First-principles data

| formula | space group | method | remark | phonon-limited electron mean free path at 300 K [nm] | resistivity due to electron-phonon scattering at 300 K [μΩ cm] |
|---|---|---|---|---|---|
| cubic YZrFe₄ | F-43m, #216 | phonons alone in PBEsol, with the spins held in order, at 300 K | relaxed again to a volume 8% smaller than its try's | 6.2 | 20.06 |
| monoclinic Mn₃CoB₄ | Pm, #6 | phonons alone in PBEsol, with the spins held in order, at 300 K | - | 3.2 | 60.00 |
| cubic Ti₂Co₂₁B₆ | Fm-3m, #225 | phonons alone in PBEsol, with the spins held in order, at 300 K | - | 8.2 | 31.75 |
| MnCo3 | P4/mmm | phonons alone in PBEsol, with the spins held in order, at 300 K | - | 18.0 | 8.75 |
| Cr23C6-type Fe₂₃B₆ | Fm-3m, #225 | phonons alone in PBEsol, with the spins held in order, at 300 K | - | 2.6 | 105.29 |